Calculated properties

| Crystal | Space group | System | Theory | Density of states within about 0.4 eV of the Fermi energy [states/eV per atom] |
|---|---|---|---|---|
| tetragonal Co₂AgZn₉ | P4/mmm, no. 123 | neutral Ag_Co, cell size N_atoms = 48 | PBEsol | 0.424 |